Computed values

MoTaN (#129) by rev-vdW-DF2 => density of states within about 0.4 eV of the Fermi level 0.286 states/eV per atom
Ga₄Au₃Ba₂Ge (#21), Cd-on-Ga substitution (Cd_Ga) (site 2 of 3), site fraction 1/12 by r²SCAN => density of states within about 0.4 eV of the Fermi level 0.467 states/eV per atom